First-principles data

α-Ge, substitutional O atom, charge state 0, optimized geometry with off-center O by r²SCAN => displacement of O from the lattice site 0.98 Å